Calculations on oxygen vacancy near the a-HfO2/a-In3GaZn2O8 interface (mixed Ga/Hf/Zn coordination (1/1/1), 0.5 Å inside a-In3GaZn2O8 from interface 1) with r2SCAN meta-GGA (remark: one site in one model; one charge is only metastable; the glass itself may hold the carrier; a lower structure may be missing; the same calculation in HSE06 missed its lab check) yield a transition level above valence band of amorphous In3GaZn2O8 (+2/+1) of 1.43 eV.
Calculations on Ca-doped polar orthorhombic Hf0.5Zr0.5O2 (Pca2₁) with Ca on 6.25% of cation sites and charge-compensating vacancies on 3.12% of O sites ((001)-oriented film at 0% biaxial strain, single Hf15Zr15Ca2O62 special quasirandom structure) with r²SCAN+rVV10 (remark: not checked against measurements) yield a lattice constant a of 5.257 Å, a lattice constant b of 5.045 Å and a lattice constant c of 5.104 Å.
Calculations on perovskite SrTiO3 with 1 La for Sr and 1 Al for Ti in 4 formula units (lowest arrangement found, (111) film at 0% biaxial strain, space group P1) with DFT (PBEsol) (remark: not checked against measurements; for one orientation of the dopants) yield a strain energy relative to the stress-free cell of 0.5 meV per formula unit and a mean in-plane stress (positive if tensile) of 0.1 GPa.
Calculations on interstitial boron atom at an I₂-type stacking fault on (0001) in hexagonal Re in #194 with r2SCAN meta-GGA yield a Bader charge of B (on the lowest site in the fault) of -0.77 e, a distance from B to its nearest atom (on the lowest site in the fault) of 2.072 Å, a Bader charge of B (far from the fault) of -0.78 e, a distance from B to its nearest atom (far from the fault) of 2.063 Å and a relaxation volume (far from the fault) of 7.4 Å³.